Simulation summary

We ran PBEsol on Ga2In2LuN5 (space group Imm2, orthorhombic) and found that its softest optical mode frequency at q = 0 (negative if unstable) is 70.23 cm⁻¹.